| Compound | Case | Method | Remark | IR intensity per cell with the field normal to the surface [km/mol] |
|---|---|---|---|---|
| hydroxylated α-cristobalite SiO₂(101) (single silanols, 4.9 OH/nm²) | band of the Si-O stretch of OH bonded to Si (mixed with the motion of the slab's own bonds; bend of OH bonded to Si; the lower in wavenumber of 2 such; one mode per cell) at the reacting site after the step O-HfI3* + H → O-HfI2* + HI (earlier: HfI4 binds at O-H and loses I as HI), 1.6 nm² cell | r2SCAN+rVV10 | not checked against measurements; the product may have lower forms; less sure, as it couples to atoms that were held | 23 |